SrFe2PAs (I4mm) / DFT (r2SCAN) / D(E) averaged from about 0.4 eV below to about 0.4 eV above EF 0.617 states/eV per atom
ZrNb3CN3 (P3m1), P substituting for N (site 1 of 3), 1 in 12 / hybrid DFT (HSE06) / D(E) averaged from about 0.4 eV below to about 0.4 eV above EF 0.306 states/eV per atom
MnCuGa (P-6m2), (11-20) surface, 4.1 Å film / PBEsol+DMFT / largest lasting magnetic moment of any d shell in the paramagnetic regime 3.502 μB / largest instantaneous d-shell magnetic moment 3.647 μB
IrNi (I41/amd), (001) surface, 5.6 Å film / DFT (r2SCAN) / work function Φ 5.36 eV